Within HSE06, Fr2RbBiH3F3 (space group #42) is found to have an average nearest-neighbor distance for hydrogen atoms of 2.087 Å.